Simulation summary

| crystal | space group | functional | remark | energy of mixing from CdSbBr and CdAsBr in the P21/m structure [meV/atom] |
|---|---|---|---|---|
| Cd<sub>2</sub>SbAsBr<sub>2</sub> | Pm | rVV10 | doubtful: the cell and its end members may not have kept one structure | -1.713 |